transition-state theory on rev-vdW-DF2//r²SCAN+rVV10 run on W(110), with half a layer of O in threefold hollows (2×1), tricarbonyl(trimethylenemethane)ruthenium adsorbed on a full inhibitor layer of aniline (bound by aniline → C6H6N* + ½ H2; 3.5 per nm²), less one molecule per cell,, 1.70 nm² cell (remark: not checked against measurements; with estimated vibrations) finished: Arrhenius activation energy of molecular desorption at 250 °C = 0.71 eV, base-10 logarithm of the rate constant for desorption of the intact molecule in s⁻¹ at 150 °C = 9.1, base-10 logarithm of the rate constant for desorption of the intact molecule in s⁻¹ at 250 °C = 10.7, base-10 logarithm of the rate constant for desorption of the intact molecule in s⁻¹ at 350 °C = 11.8
transition-state theory on ωB97M-V//r²SCAN+rVV10 run on amorphous SiO2 with 4.1 OH per nm², bis(ethylcyclopentadienyl)ruthenium adsorbed on a full inhibitor layer of (dimethylamino)dimethyl(3,3,3-trifluoropropyl)silane (bound by SiMe2(C2H4CF3)(NMe2) + H* → SiC5H10F3* + C2H7N; 2.1 per nm²), less one molecule per cell,, 1.45 nm² cell (remark: not checked against measurements; one patch of a glass that a learned potential made; the slab has a lower form; with estimated vibrations) finished: Arrhenius activation energy of molecular desorption at 250 °C = 1.17 eV, base-10 logarithm of the rate constant for desorption of the intact molecule in s⁻¹ at 150 °C = 4.3, base-10 logarithm of the rate constant for desorption of the intact molecule in s⁻¹ at 250 °C = 7.0, base-10 logarithm of the rate constant for desorption of the intact molecule in s⁻¹ at 350 °C = 8.8
transition-state theory on optB88-vdW//r²SCAN+rVV10 run on a-HfO₂ slab with 6.7 surface OH per nm², tetrakis(dimethylamido)hafnium adsorbed on a full inhibitor layer of benzoic acid (bound by PhCOOH + OH* → C7H5O2* + H2O; 5.0 per nm²), less one molecule per cell,, slab cell with a surface area of 1.19 nm² (remark: not checked against measurements; one patch of a glass that a learned potential made; with estimated vibrations) finished: Arrhenius activation energy of molecular desorption at 250 °C = 0.88 eV, base-10 logarithm of the rate constant for desorption of the intact molecule in s⁻¹ at 150 °C = 8.6, base-10 logarithm of the rate constant for desorption of the intact molecule in s⁻¹ at 250 °C = 10.6, base-10 logarithm of the rate constant for desorption of the intact molecule in s⁻¹ at 350 °C = 12.0
transition-state theory on optB88-vdW//r²SCAN+rVV10 run on Ru(0001) with O adatoms occupying 25% of the hcp hollow sites in a (2×2) array, bis(ethylcyclopentadienyl)ruthenium adsorbed on a full inhibitor layer of aniline (bound by aniline → C6H6N* + ½ H2; 4.0 per nm²), less one molecule per cell,, slab cell with a surface area of 1.76 nm² (remark: not checked against measurements; with estimated vibrations) finished: Arrhenius activation energy of molecular desorption at 250 °C = 0.96 eV, base-10 logarithm of the rate constant for desorption of the intact molecule in s⁻¹ at 150 °C = 6.7, base-10 logarithm of the rate constant for desorption of the intact molecule in s⁻¹ at 250 °C = 9.0, base-10 logarithm of the rate constant for desorption of the intact molecule in s⁻¹ at 350 °C = 10.4
transition-state theory on optB88-vdW//r²SCAN+rVV10 run on bare (110) face of copper, bis(ethylcyclopentadienyl)ruthenium adsorbed, slab cell with a surface area of 1.08 nm² (remark: not checked against measurements; crowded by its periodic images) finished: Arrhenius activation energy of molecular desorption at 250 °C = 1.02 eV, base-10 logarithm of the rate constant for desorption of the intact molecule in s⁻¹ at 150 °C = 4.9, base-10 logarithm of the rate constant for desorption of the intact molecule in s⁻¹ at 250 °C = 7.3, base-10 logarithm of the rate constant for desorption of the intact molecule in s⁻¹ at 350 °C = 8.8, base-10 logarithm of the rate constant for desorption of the intact molecule in s⁻¹ at 450 °C = 9.9
transition-state theory on optB88-vdW//r²SCAN+rVV10 run on bare Mo(110), Si(NCO)4 adsorbed on a full inhibitor layer of aniline (bound by aniline → C6H6N* + ½ H2; 2.6 per nm²), less one molecule per cell,, 1.54 nm² cell (remark: not checked against measurements; with estimated vibrations) finished: Arrhenius activation energy of molecular desorption at 250 °C = 2.91 eV, base-10 logarithm of the rate constant for desorption of the intact molecule in s⁻¹ at 150 °C = -11.0, base-10 logarithm of the rate constant for desorption of the intact molecule in s⁻¹ at 250 °C = -4.3, base-10 logarithm of the rate constant for desorption of the intact molecule in s⁻¹ at 350 °C = 0.1
transition-state theory on r²SCAN+rVV10 run on clean (100)-oriented TiN surface, Mo(CO)6 adsorbed on a full inhibitor layer of iodoethane (bound by EtI → C2H5* + I*; 1.7 per nm²), less one molecule per cell,, slab cell with a surface area of 1.78 nm² (remark: not checked against measurements; its electronic state is in doubt; with estimated vibrations) finished: Arrhenius activation energy of molecular desorption at 250 °C = 1.47 eV, log10 of the prefactor of molecular desorption in s⁻¹ at 250 °C = 18.9, base-10 logarithm of the rate constant for desorption of the intact molecule in s⁻¹ at 150 °C = 1.3, base-10 logarithm of the rate constant for desorption of the intact molecule in s⁻¹ at 250 °C = 4.7, base-10 logarithm of the rate constant for desorption of the intact molecule in s⁻¹ at 350 °C = 7.0
transition-state theory on ωB97M-V//r²SCAN+rVV10 run on bare noncrystalline Al₂O₃, tricarbonyl(trimethylenemethane)ruthenium adsorbed on a full inhibitor layer of aniline (bound by aniline → C6H6N* + H*; 2.7 per nm²), slab cell with a surface area of 1.11 nm² (remark: not checked against measurements; one patch of a glass that a learned potential made; with estimated vibrations) finished: Arrhenius activation energy of molecular desorption at 250 °C = 1.00 eV, base-10 logarithm of the rate constant for desorption of the intact molecule in s⁻¹ at 150 °C = 5.6, base-10 logarithm of the rate constant for desorption of the intact molecule in s⁻¹ at 250 °C = 7.9, base-10 logarithm of the rate constant for desorption of the intact molecule in s⁻¹ at 350 °C = 9.4
transition-state theory on HSE06-D3(BJ)//r²SCAN+rVV10 run on β-Si3N4(0001) with 6.0 OH and 6.0 NH per nm², bis(ethylbenzene)molybdenum adsorbed, 1.50 nm² cell (remark: not checked against measurements; the slab has a lower form) finished: Arrhenius activation energy of molecular desorption at 250 °C = 0.87 eV, base-10 logarithm of the rate constant for desorption of the intact molecule in s⁻¹ at 150 °C = 7.8, base-10 logarithm of the rate constant for desorption of the intact molecule in s⁻¹ at 250 °C = 9.8, base-10 logarithm of the rate constant for desorption of the intact molecule in s⁻¹ at 350 °C = 11.1, base-10 logarithm of the rate constant for desorption of the intact molecule in s⁻¹ at 450 °C = 12.1
transition-state theory on HSE06-D3(BJ)//r²SCAN+rVV10 run on a-MoO₃ surface (4.1 OH nm⁻²) representing the native oxide of molybdenum, bis(ethylcyclopentadienyl)ruthenium adsorbed on a full inhibitor layer of bis(dimethylamino)dimethylsilane (bound by SiMe2(NMe2)2 + H* → SiC4H12N* + C2H7N; 2.0 per nm²), less one molecule per cell,, slab cell with a surface area of 1.46 nm² (remark: not checked against measurements; one patch of a glass that a learned potential made; the adsorbed precursor is ionized, so this holds only at about one per cell; with estimated vibrations) finished: Arrhenius activation energy of molecular desorption at 250 °C = 0.77 eV, base-10 logarithm of the rate constant for desorption of the intact molecule in s⁻¹ at 150 °C = 9.1, base-10 logarithm of the rate constant for desorption of the intact molecule in s⁻¹ at 250 °C = 10.9, base-10 logarithm of the rate constant for desorption of the intact molecule in s⁻¹ at 350 °C = 12.0